Computed values

We ran CHGNet 0.3.0 (machine-learned potential) on a nanosheet of C (carbon) (strained +1.2% along both in-plane axes) (remark: without LO-TO splitting) and found that its top optical phonon is 1139 cm-1. When alpha-GeTe (R3m) (+2.4% uniaxial strain along [0001]) is calculated with DFT (PBEsol) (remark: without LO-TO splitting), the top optical phonon is 134 cm-1. Experimentally, unstrained GeTe (rhombohedral, R3m) has a highest zone-centre phonon of 123 cm⁻¹ (A1 mode, Raman). When TaSbS$_{5}$ (Cmcm) is calculated with MACE-MPA-0 (machine-learned potential) (remark: without LO-TO splitting), the top optical phonon is 413 cm-1. We ran DFT (PBEsol) on ordered Al$_{0.25}$Ga$_{0.75}$N (P$\bar{4}$3m) (remark: without LO-TO splitting) and found that its top optical phonon is 693 cm-1.